Relaxed structures from a DFT study of interstitial O near the interface of amorphous Al2O3 on amorphous In3GaZn2O8

They can include metastable forms and reference structures, such as a clean host or a free molecule. Learned potentials proposed many of the starting structures, and made any amorphous part.

A periodic cell (Al52Ga10In30O159Zn20, charge -2), relaxed in r2SCAN:
271
Lattice="11 0 0 0 11 0 0 0 26.1985" pbc="T T T"
O 7.481 9.436 0.222
O 0.322 10.089 0.22
O 5.367 7.082 0.478
In 2.417 3.656 0.622
Zn 3.548 0.298 0.743
Zn 6.901 0.264 0.722
In 7.904 3.718 0.844
Ga 5.462 5.162 0.835
O 9.076 5.415 0.886
O 5.732 2.974 1.092
In 3.313 7.386 1.075
O 1.203 7.715 1.149
In 9.374 9.212 1.075
O 3.678 5.17 1.379
In 10.958 5.966 1.539
O 9.091 2.33 1.747
Zn 10.956 2.363 1.694
O 3.286 9.614 1.708
O 3.185 1.986 1.852
Zn 1.339 9.684 1.993
O 6.681 5.113 2.202
Zn 7.859 6.599 2.22
O 0.954 3.936 2.297
O 9.512 7.613 2.429
O 5.927 10.985 2.391
O 0.8 0.726 2.615
O 8.891 10.572 2.604
In 5.207 1.982 2.841
O 6.645 8.059 3.045
O 3.892 7.197 3.108
In 4.665 9.282 3.307
Ga 2.314 1.456 3.443
Zn 4.17 5.209 3.388
Zn 8.869 2.772 3.607
O 0.579 6.484 3.666
O 0.308 9.395 3.688
Ga 10.307 10.997 3.701
O 7.111 1.957 3.875
O 3.76 0.492 4.092
O 4.747 3.567 4.202
O 9.565 4.438 4.163
Ga 10.247 7.73 4.175
In 7.322 10.694 4.16
Zn 2.341 7.093 4.332
In 0.669 4.392 4.394
O 10.046 1.524 4.647
O 2.684 5.247 4.838
O 1.796 2.514 4.864
In 6.555 7.219 4.889
O 5.719 9.618 5.066
O 8.667 7.21 5.173
O 3.036 8.658 5.222
Zn 1.312 9.45 5.382
O 9.049 10.139 5.472
In 6.439 2.947 5.601
O 6.896 5.094 5.64
Zn 4.652 0.282 5.839
In 3.285 3.716 6.029
O 10.994 8.079 5.968
In 9.046 5.069 6.089
O 6.9 0.752 6.181
In 9.092 1.092 6.479
Zn 1.221 1.526 6.494
O 4.662 2.214 6.53
O 0.216 4.806 6.46
O 5.316 7.019 6.5
O 8.228 3.126 6.816
In 9.073 8.48 6.936
O 1.377 10.621 6.869
Zn 0.533 6.544 7.112
In 3.97 8.393 7.106
Zn 5.948 5.408 7.324
O 10.679 1.856 7.534
O 2.219 2.789 7.663
O 9.473 6.473 7.731
O 4.446 10.404 7.656
O 1.894 7.776 7.924
O 4.289 4.617 8.043
O 7.322 8.822 8.038
In 6.544 10.819 8.074
Ga 1.032 9.475 8.225
O 8.467 0.595 8.482
In 4.084 2.485 8.613
O 10.28 9.18 8.818
In 7.855 2.803 8.875
O 6.027 1.743 8.98
In 0.45 3.063 8.98
O 6.906 4.839 8.971
Zn 8.715 5.62 9.27
O 4.429 8.102 9.27
O 9.534 3.876 9.711
Zn 2.379 7.526 9.832
In 6.611 8.176 9.898
O 1.882 9.704 9.863
In 4.018 10.168 9.887
O 3.288 1.137 10.023
In 4.89 5.187 10.017
In 9.336 0.12 10.257
Ga 10.223 8.065 10.349
O 6.135 10.216 10.28
O 10.89 1.442 10.432
O 1.844 3.761 10.358
O 8.567 7.223 10.444
Zn 1.508 0.475 10.648
O 4.668 3.267 10.726
O 0.615 6.954 10.674
O 7.999 1.711 10.938
Zn 6.014 1.752 10.975
O 3.27 6.289 11.047
O 6.06 6.503 11.141
Ga 3.017 2.742 11.499
O 9.915 9.526 11.547
In 9.346 2.981 11.81
In 1.478 5.311 11.835
O 3.776 9.538 12.016
Zn 7.901 6.382 12.14
O 2.129 1.294 12.325
In 4.527 7.481 12.28
O 10.885 4.069 12.464
O 7.997 4.523 12.596
O 5.341 1.229 12.695
O 6.289 8.554 12.688
Zn 5.601 10.348 12.707
O 2.903 4.048 12.828
O 10.041 1.405 13.304
Ga 9.947 8.945 13.313
O 8.73 7.546 13.52
Ga 0.864 1.434 13.603
In 2.488 9.469 13.636
O 0.648 8.37 13.753
O 3.427 7.53 13.992
O 0.988 5.645 14.094
Ga 5.898 2.038 14.216
O 5.686 3.889 14.226
Al -0.001 4.228 14.193
Al 7.537 4.198 14.264
Zn 3.846 4.478 14.337
O 7.702 2.409 14.504
In 7.146 8.513 14.581
O 1.327 10.935 14.575
O 6.363 10.46 14.662
O 0.941 2.859 14.758
O 9.408 9.91 14.826
Al 0.764 7.092 14.975
O 9.467 4.484 15.053
In 9.154 1.069 15.207
O 7.28 5.686 15.336
O 3.071 9.38 15.721
Al 3.644 7.63 15.84
O 5.235 1.561 15.935
O 4.036 5.754 15.877
Al 8.965 5.97 15.944
O 10.213 7.249 15.875
O 5.614 7.666 15.923
Al 6.142 0.052 16.284
O 2.993 3.52 16.297
O 1.93 6.909 16.251
Al 9.755 8.953 16.319
Al 1.819 10.511 16.273
Al 5.759 5.835 16.363
Al 1.224 2.636 16.525
O 8.069 8.444 16.624
O 10.384 2.05 16.704
Al 2.359 5.193 16.679
O 7.828 0.378 16.787
O 2.056 1.131 16.88
O 0.27 9.723 16.941
Al 4.52 2.857 16.958
O 0.623 4.325 17.017
O 5.718 4.17 17.202
Al 9.758 3.589 17.36
O 5.475 9.832 17.372
O 8.863 5.167 17.522
Al 6.511 8.258 17.477
O 8.019 2.881 17.799
O 6.591 6.396 17.945
O 3.848 7.738 17.859
Al 7.243 4.452 18.097
O 2.561 10.248 18.212
Al 7.881 1.229 18.334
Al 4.061 9.397 18.328
O 2.513 5.304 18.44
O 4.181 2.041 18.461
Al 2.514 1.137 18.717
Al 0.805 9.634 18.685
O 1.398 2.589 18.778
Al 2.672 6.968 18.934
O 6.429 0.606 19.137
Al 1.062 4.388 19.076
O 1.286 8.005 19.147
O 10.166 3.508 19.162
O 6.775 8.541 19.228
O 10.111 9.114 19.276
O 9.284 0.895 19.364
O 10.986 5.774 19.421
O 0.749 0.232 19.549
Al 10.843 1.865 19.515
Al 7.155 6.809 19.685
O 7.463 4.742 19.85
Al 9.389 5.049 19.949
Al 10.613 7.453 19.9
Al 5.045 1.548 19.975
O 8.869 6.822 20.027
O 4.466 9.359 20.116
Al 6.31 9.989 20.276
Al 9.412 10.367 20.269
O 3.3 0.893 20.387
O 3.365 6.785 20.543
O 5.857 6.376 20.833
O 1.742 4.338 20.9
O 5.901 2.814 20.97
O 7.898 10.22 21.055
O 0.358 1.934 21.258
Al 6.072 4.619 21.301
Al 4.757 7.754 21.302
O 5.498 0.352 21.353
Al 0.871 0.221 21.483
O 1.984 9.842 21.513
Al 3.713 10.48 21.459
O 9.793 4.642 21.628
Al 2.87 5.506 21.64
O 0.088 7.449 21.61
O 10.327 10.432 21.749
O 6.109 8.762 21.925
Al 1.26 3.132 22.103
O 4.284 4.543 22.15
Al 6.472 1.622 22.348
Al 1.615 8.192 22.391
Al 0.043 5.788 22.542
O 3.542 8.308 22.562
Al 7.458 9.582 22.647
O 8.111 2.284 22.747
O 7.118 4.861 22.793
O 1.824 6.333 22.801
O 2.671 2.414 22.946
Al 8.754 4.113 22.976
O 3.871 10.909 23.257
O 0.931 0.455 23.413
O 0.581 4.088 23.375
O 6.857 0.038 23.513
Al 4.053 3.384 23.481
O 8.87 8.919 23.475
Al 10.336 10.031 23.457
O 5.482 2.358 23.654
O 9.725 5.939 23.741
O 0.653 8.846 23.849
Al 2.57 0.882 23.854
O 4.887 6.402 23.937
Al 6.424 5.72 24.198
Al 4.018 7.855 24.195
Al 5.29 10.736 24.311
Al 8.595 1.714 24.398
Al 9.108 7.392 24.44
O 9.768 0.371 24.609
O 9.29 3.417 24.588
O 7.41 7.074 24.833
O 5.258 9.042 24.788
Al 10.961 3.899 25.019
O 3.861 3.346 25.247
O 2.675 7.99 25.308
Al 0.476 0.624 25.387
O 2.285 0.621 25.528
Al 5.596 2.521 25.543
O 6.364 4.487 25.472
Al 0.892 8.401 25.624
O 7.404 1.829 25.696
O 5.104 0.691 25.778
O 10.125 7.874 25.768
Al 6.419 8.189 25.826
O 0.404 2.352 25.895
O 0.905 4.987 26.018

A periodic cell (Al52Ga10In30O159Zn20, charge -2), relaxed in r2SCAN:
271
Lattice="11 0 0 0 11 0 0 0 26.1985" pbc="T T T"
O 0.3 10.087 0.209
In 8.227 3.691 0.337
O 7.527 9.444 0.263
O 10.071 4.663 0.368
O 5.481 7.224 0.631
Zn 3.619 0.391 0.739
In 2.742 3.778 0.665
Zn 6.946 0.265 0.752
O 5.941 3.287 1.123
O 7.67 5.514 1.139
In 3.427 7.449 1.081
In 9.375 9.052 1.096
O 1.291 7.791 1.157
Ga 5.855 5.43 1.306
In 0.239 5.986 1.404
Zn 10.967 2.644 1.532
O 3.946 5.263 1.544
O 9.118 2.319 1.704
O 3.261 9.758 1.707
O 3.336 2.051 1.932
Zn 1.342 9.781 1.929
O 1.113 4.015 2.33
O 5.887 0.139 2.446
O 9.498 7.402 2.409
O 0.856 0.855 2.523
O 8.862 10.485 2.594
In 5.392 2.179 2.748
Zn 8.306 5.809 2.888
O 3.818 7.433 3.143
O 6.19 5.766 3.228
Ga 10.347 0.161 3.43
Ga 2.33 1.574 3.445
Zn 8.875 2.768 3.518
Zn 4.241 5.24 3.542
In 4.26 9.508 3.536
O 0.248 9.479 3.64
O 0.609 6.535 3.663
O 7.176 2.007 3.969
O 9.407 4.566 4.017
Ga 10.231 7.759 4.117
In 7.269 10.744 4.152
O 3.445 0.349 4.326
O 4.678 3.432 4.284
In 0.673 4.473 4.329
Zn 2.328 7.161 4.332
O 6.081 9.034 4.373
O 10.026 1.506 4.606
In 6.401 7.037 4.839
O 1.759 2.589 4.894
O 2.723 5.332 4.89
O 8.557 7.164 5.043
O 2.955 8.728 5.32
Zn 1.201 9.534 5.362
O 8.8 10.163 5.634
In 6.32 2.888 5.66
O 6.857 5.012 5.854
O 10.864 8.125 5.923
Zn 4.316 0.506 6.039
O 6.347 0.537 6.013
In 3.178 3.821 6.143
In 8.961 4.999 6.092
O 0.103 4.848 6.317
In 9.16 1.046 6.473
Zn 1.182 1.582 6.512
O 5.184 6.977 6.512
O 4.535 2.359 6.692
O 8.159 2.944 6.777
In 8.905 8.432 6.887
O 1.209 10.655 6.892
Zn 0.402 6.578 7.062
In 3.842 8.308 7.202
Zn 5.847 5.437 7.451
O 10.634 1.923 7.552
O 2.122 2.847 7.728
O 9.382 6.443 7.692
O 4.298 10.346 7.666
O 1.768 7.754 7.933
In 6.428 10.775 8.011
O 7.196 8.767 8.061
O 4.17 4.7 8.19
Ga 0.934 9.473 8.235
O 8.358 0.557 8.398
In 3.983 2.561 8.741
O 10.179 9.169 8.829
In 7.79 2.755 8.873
O 5.944 1.712 8.954
O 6.857 4.778 9.03
In 0.401 3.011 9.094
Zn 8.656 5.587 9.274
O 4.338 8.087 9.337
O 9.477 3.838 9.709
Zn 2.301 7.503 9.864
O 1.8 9.669 9.87
In 3.943 10.155 9.91
In 6.554 8.191 9.97
O 3.212 1.112 10.051
In 4.853 5.155 10.147
In 9.274 0.047 10.166
O 6.066 10.241 10.246
O 10.826 1.361 10.428
O 1.852 3.703 10.41
O 8.511 7.193 10.434
Ga 10.168 8.036 10.36
Zn 1.45 0.424 10.703
O 0.545 6.9 10.657
O 4.649 3.21 10.791
Zn 5.979 1.609 10.949
O 7.966 1.637 10.897
O 3.214 6.283 11.102
O 6.022 6.501 11.197
O 9.859 9.504 11.536
Ga 3.002 2.688 11.589
In 9.273 2.912 11.835
In 1.447 5.275 11.856
O 3.716 9.542 12.04
Zn 7.886 6.343 12.144
In 4.478 7.491 12.313
O 2.085 1.24 12.365
O 10.858 3.984 12.432
O 7.947 4.481 12.565
O 5.284 1.225 12.709
O 6.246 8.585 12.671
Zn 5.513 10.35 12.799
O 2.885 4.023 12.873
O 10.002 1.376 13.32
Ga 9.909 8.941 13.308
O 8.689 7.539 13.498
Ga 0.816 1.407 13.639
O 0.614 8.362 13.732
In 2.44 9.469 13.67
O 0.913 5.644 14.023
O 3.382 7.522 14.016
Ga 5.871 2.039 14.223
O 5.667 3.885 14.229
Al 10.962 4.201 14.159
Al 7.524 4.189 14.255
Zn 3.823 4.454 14.388
O 7.681 2.392 14.481
In 7.119 8.497 14.578
O 1.282 10.923 14.621
O 6.336 10.445 14.684
O 0.925 2.858 14.751
O 9.389 9.898 14.825
Al 0.741 7.072 14.947
O 9.42 4.491 14.969
In 9.121 1.057 15.228
O 7.256 5.687 15.315
O 3.043 9.368 15.737
O 10.191 7.236 15.846
O 5.222 1.553 15.942
O 4.021 5.745 15.905
Al 8.95 5.951 15.911
Al 3.616 7.614 15.864
O 5.595 7.658 15.921
O 1.898 6.872 16.228
Al 6.126 0.045 16.309
O 2.986 3.509 16.302
Al 9.746 8.937 16.316
Al 1.801 10.501 16.314
Al 5.749 5.826 16.368
Al 1.208 2.63 16.518
O 8.056 8.439 16.611
O 10.37 2.051 16.691
Al 2.331 5.175 16.709
O 7.816 0.367 16.799
O 2.028 1.129 16.907
Al 4.511 2.846 16.977
O 0.613 4.311 17.004
O 0.251 9.704 16.963
O 5.718 4.154 17.202
Al 9.77 3.572 17.403
O 5.459 9.814 17.378
O 8.863 5.14 17.477
Al 6.508 8.248 17.474
O 8.025 2.862 17.811
O 6.6 6.387 17.931
O 3.824 7.723 17.863
Al 7.253 4.437 18.087
O 2.553 10.233 18.216
Al 4.054 9.381 18.346
Al 7.887 1.214 18.354
O 4.166 2.016 18.468
O 2.51 5.291 18.463
Al 2.495 1.125 18.749
Al 0.803 9.624 18.712
O 1.401 2.595 18.819
Al 2.677 6.952 18.971
O 6.43 0.584 19.134
O 10.165 3.499 19.188
Al 1.085 4.378 19.153
O 1.293 7.992 19.158
O 6.799 8.531 19.217
O 10.125 9.105 19.306
O 9.299 0.89 19.375
O 10.995 5.761 19.427
O 0.767 0.24 19.562
Al 10.852 1.868 19.566
Al 7.173 6.799 19.674
O 7.488 4.737 19.831
Al 10.626 7.44 19.922
Al 5.037 1.517 19.976
Al 9.403 5.041 19.984
O 8.883 6.811 20.037
O 4.483 9.333 20.118
Al 6.331 9.961 20.285
Al 9.434 10.367 20.289
O 3.309 0.857 20.408
O 3.37 6.775 20.575
O 5.851 6.362 20.784
O 5.892 2.805 20.931
O 1.76 4.343 20.958
O 7.919 10.211 21.061
O 0.386 1.945 21.296
Al 6.097 4.611 21.272
Al 4.787 7.741 21.298
O 5.516 0.32 21.351
Al 0.911 0.229 21.508
O 1.995 9.822 21.511
Al 3.734 10.435 21.502
O 9.853 4.618 21.637
O 0.115 7.431 21.624
Al 2.904 5.501 21.698
O 10.359 10.443 21.756
O 6.157 8.735 21.907
Al 1.253 3.15 22.188
O 4.333 4.55 22.192
Al 6.491 1.604 22.295
Al 1.645 8.187 22.393
Al 0.088 5.776 22.579
O 3.597 8.358 22.552
O 8.119 2.266 22.654
O 7.184 4.913 22.683
Al 7.491 9.563 22.658
O 1.873 6.369 22.831
O 2.688 2.429 22.989
Al 8.773 4.084 22.95
O 3.909 10.915 23.292
O 0.983 0.442 23.41
O 0.623 4.153 23.445
O 6.938 0.045 23.509
Al 4.116 3.347 23.488
O 8.918 8.918 23.485
Al 10.384 10.03 23.459
O 5.49 2.245 23.615
O 9.75 5.936 23.742
Al 2.603 0.889 23.884
O 0.687 8.839 23.854
O 4.96 6.48 23.979
Al 6.475 5.701 24.155
Al 4.093 7.942 24.194
Al 8.613 1.643 24.287
Al 5.358 10.849 24.341
Al 9.152 7.387 24.429
O 9.358 3.32 24.487
O 9.812 0.355 24.58
O 7.453 7.08 24.806
O 5.344 9.12 24.793
Al 0.054 4.044 25.168
O 6.552 4.305 25.174
O 4.004 3.326 25.252
O 2.76 8.085 25.326
Al 0.493 0.659 25.4
Al 5.739 2.671 25.53
O 2.31 0.597 25.551
Al 0.962 8.439 25.617
O 7.479 1.784 25.658
O 5.195 0.782 25.842
O 10.203 7.782 25.786
Al 6.488 8.2 25.811
O 0.479 2.379 25.852
O 1.435 5.064 25.934

A periodic cell (Al52Ga10In30O159Zn20, charge -1, net moment 1 μB), relaxed in r2SCAN:
271
Lattice="11 0 0 0 11 0 0 0 26.1985" pbc="T T T"
O 0.314 10.084 0.197
O 7.463 9.542 0.275
In 8.128 3.43 0.524
O 5.483 7.247 0.594
In 2.641 3.778 0.671
Zn 3.598 0.381 0.757
Zn 6.741 0.307 0.874
O 6.072 2.338 1.032
O 9.303 5.093 1.005
In 3.421 7.511 1.11
O 1.276 7.747 1.146
In 9.321 9.116 1.108
Ga 5.823 5.474 1.178
In 0.094 6.021 1.438
O 3.961 5.209 1.488
Zn 0.061 2.489 1.594
O 9.224 2.161 1.747
O 3.24 9.716 1.729
O 3.305 2.051 1.953
Zn 1.308 9.755 1.951
O 6.829 4.202 2.176
O 1.081 4.013 2.277
O 9.468 7.491 2.421
O 0.852 0.825 2.547
O 5.737 0.043 2.615
Zn 8.418 5.692 2.676
O 8.814 10.479 2.651
O 6.582 6.34 2.841
In 5.341 2.187 2.89
O 3.853 7.338 3.155
Ga 10.308 0.148 3.475
Ga 2.313 1.555 3.484
Zn 8.845 2.756 3.536
Zn 4.134 5.299 3.489
O 0.57 6.537 3.644
O 0.243 9.486 3.649
In 4.292 9.52 3.569
O 7.169 1.948 4.016
O 9.442 4.528 4.035
Ga 10.206 7.776 4.14
In 7.247 10.712 4.237
O 4.739 3.626 4.277
In 0.652 4.465 4.325
Zn 2.283 7.181 4.337
O 3.429 0.364 4.368
O 6.045 9.03 4.541
O 10.046 1.522 4.624
In 6.495 7.026 4.801
O 1.77 2.624 4.891
O 2.655 5.345 4.87
O 8.609 7.197 5.122
O 2.963 8.737 5.275
Zn 1.217 9.563 5.369
In 6.349 2.908 5.692
O 8.832 10.181 5.661
O 6.896 5.033 5.761
O 10.911 8.143 5.931
Zn 4.324 0.516 6.074
O 6.356 0.559 6.072
In 9 5.029 6.092
In 3.167 3.912 6.191
O 0.136 4.862 6.331
O 5.143 6.904 6.398
In 9.176 1.07 6.495
Zn 1.199 1.614 6.518
O 4.524 2.399 6.634
O 8.174 2.98 6.795
In 8.951 8.45 6.931
O 1.232 10.685 6.896
Zn 0.434 6.592 7.07
In 3.898 8.294 7.162
Zn 5.887 5.454 7.399
O 10.648 1.966 7.55
O 2.137 2.868 7.739
O 9.424 6.449 7.716
O 4.312 10.329 7.662
O 1.817 7.77 7.917
In 6.453 10.766 8.037
O 4.192 4.71 8.14
O 7.204 8.752 8.063
Ga 0.967 9.482 8.226
O 8.381 0.567 8.418
In 4.006 2.56 8.717
O 10.209 9.171 8.82
O 5.96 1.728 8.937
In 7.805 2.771 8.887
O 6.865 4.809 8.985
In 0.406 3.036 9.104
Zn 8.671 5.602 9.281
O 4.382 8.068 9.308
O 9.477 3.854 9.734
Zn 2.317 7.506 9.849
O 1.819 9.673 9.868
In 3.955 10.142 9.892
O 3.242 1.112 10.029
In 6.577 8.193 9.986
In 4.854 5.187 10.104
In 9.289 0.073 10.193
O 6.078 10.249 10.243
O 10.849 1.378 10.428
O 1.848 3.733 10.415
O 8.53 7.204 10.445
Ga 10.186 8.047 10.357
Zn 1.479 0.442 10.683
O 0.563 6.913 10.659
O 4.653 3.239 10.758
Zn 5.977 1.628 10.935
O 7.97 1.662 10.906
O 3.226 6.295 11.089
O 6.04 6.487 11.196
O 9.873 9.514 11.535
Ga 3.014 2.72 11.572
In 9.28 2.934 11.852
In 1.45 5.296 11.87
O 3.739 9.541 12.022
Zn 7.903 6.353 12.154
O 2.108 1.269 12.345
In 4.5 7.488 12.304
O 10.854 4.019 12.462
O 7.982 4.504 12.614
O 5.297 1.237 12.695
O 6.27 8.591 12.651
Zn 5.53 10.358 12.771
O 2.897 4.045 12.864
O 10.019 1.384 13.306
Ga 9.924 8.949 13.306
O 8.707 7.546 13.509
Ga 0.837 1.428 13.617
In 2.453 9.469 13.641
O 0.625 8.363 13.731
O 3.398 7.531 14.001
O 0.937 5.645 14.063
Ga 5.891 2.043 14.207
O 5.684 3.89 14.244
Al 10.969 4.214 14.191
Al 7.531 4.194 14.289
Zn 3.845 4.466 14.37
O 7.7 2.397 14.482
In 7.136 8.514 14.567
O 1.292 10.928 14.581
O 6.348 10.457 14.665
O 0.927 2.859 14.757
O 9.393 9.904 14.822
Al 0.75 7.089 14.959
O 9.451 4.474 15.078
In 9.15 1.063 15.214
O 7.278 5.687 15.348
O 3.067 9.388 15.714
Al 3.636 7.634 15.841
O 5.239 1.565 15.928
O 4.035 5.762 15.884
O 10.207 7.249 15.867
O 5.614 7.67 15.911
Al 8.957 5.978 15.963
O 1.92 6.904 16.232
Al 6.144 0.06 16.288
O 2.997 3.524 16.28
Al 9.754 8.952 16.317
Al 1.815 10.516 16.268
Al 5.755 5.838 16.37
Al 1.22 2.638 16.524
O 8.069 8.436 16.616
O 10.382 2.052 16.702
Al 2.356 5.193 16.67
O 7.833 0.38 16.783
O 2.063 1.137 16.864
Al 4.524 2.864 16.948
O 0.273 9.724 16.93
O 0.625 4.331 17.005
O 5.719 4.174 17.209
Al 9.762 3.598 17.355
O 5.481 9.836 17.368
O 8.872 5.181 17.545
Al 6.513 8.258 17.469
O 8.025 2.896 17.792
O 3.846 7.747 17.837
O 6.589 6.399 17.948
Al 7.243 4.461 18.11
O 2.568 10.259 18.203
Al 7.9 1.243 18.324
Al 4.064 9.404 18.312
O 4.182 2.043 18.445
O 2.524 5.305 18.424
Al 2.52 1.144 18.698
Al 0.816 9.636 18.67
O 1.404 2.591 18.755
Al 2.678 6.969 18.911
O 6.442 0.628 19.115
Al 1.077 4.391 19.067
O 1.301 8.012 19.136
O 10.183 3.517 19.158
O 6.775 8.543 19.219
O 10.127 9.116 19.252
O 9.305 0.912 19.352
O 0.014 5.782 19.42
O 0.76 0.229 19.543
Al 10.862 1.874 19.517
Al 7.173 6.817 19.684
O 7.48 4.763 19.862
Al 9.405 5.067 19.922
Al 10.632 7.463 19.891
Al 5.057 1.581 19.954
O 8.889 6.84 20.012
O 4.477 9.378 20.099
Al 6.334 10.01 20.246
Al 9.456 10.381 20.242
O 3.292 0.926 20.384
O 3.394 6.791 20.507
O 1.8 4.325 20.87
O 5.891 6.396 20.861
O 5.907 2.849 20.951
O 7.936 10.217 21.011
O 5.516 0.38 21.316
O 0.41 1.931 21.253
Al 6.093 4.646 21.342
Al 4.777 7.78 21.258
Al 3.741 10.517 21.42
Al 0.927 0.212 21.47
O 2.039 9.815 21.5
O 9.808 4.682 21.608
Al 2.904 5.514 21.61
O 0.112 7.462 21.604
O 10.374 10.424 21.726
O 6.124 8.794 21.894
Al 1.34 3.121 22.081
O 4.318 4.585 22.173
Al 6.506 1.646 22.297
Al 1.665 8.174 22.374
Al 0.073 5.788 22.51
O 8.173 2.311 22.622
O 3.59 8.218 22.576
Al 7.506 9.57 22.595
O 1.847 6.322 22.773
O 7.126 4.861 22.878
O 2.735 2.445 22.991
Al 8.789 4.146 22.954
O 3.91 10.89 23.217
O 0.628 4.092 23.323
O 6.91 0.04 23.435
O 1.023 0.443 23.383
Al 10.382 9.986 23.416
Al 4.11 3.431 23.515
O 8.902 8.893 23.456
O 5.535 2.391 23.616
O 9.774 5.923 23.746
O 0.692 8.819 23.847
Al 2.643 0.886 23.863
O 4.895 6.292 24.146
Al 8.696 1.667 24.209
Al 4.066 7.788 24.206
Al 5.35 10.669 24.223
Al 6.47 5.679 24.348
Al 9.159 7.381 24.427
O 9.838 0.342 24.513
O 9.368 3.404 24.537
O 5.341 8.986 24.705
O 7.478 7.075 24.896
Al 0.073 3.88 24.972
Al 0.513 0.611 25.345
O 3.995 3.296 25.302
O 2.743 8.025 25.334
O 7.487 1.815 25.434
O 2.321 0.622 25.535
Al 5.677 2.398 25.48
Al 0.942 8.424 25.622
O 5.122 0.597 25.687
O 6.481 4.553 25.721
O 0.414 2.334 25.835
O 10.17 7.816 25.793
Al 6.497 8.255 25.816
O 1.066 4.957 25.971
